Calculated properties

- cinnabar-type HgSe: r2SCAN+rVV10 bulk modulus B 25 GPa [lab value: HgSe (zincblende, F-43m): bulk modulus 51.7 GPa]
- (Se2S2)(SO3F)2 (No. 2): HSE06+D3 calculated band gap 2.30 eV
- InTe (Fm-3m), (311) surface: r²SCAN WF 4.47 eV
- NH4AlGeO4 (No. 82): G₀W₀@r2SCAN (with r2SCAN's spin-orbit coupling added) minimum vertical band gap from one-shot GW with spin-orbit coupling 7.56 eV, calculated minimum direct gap minus fundamental gap from G0W0 with spin-orbit coupling 0.00 eV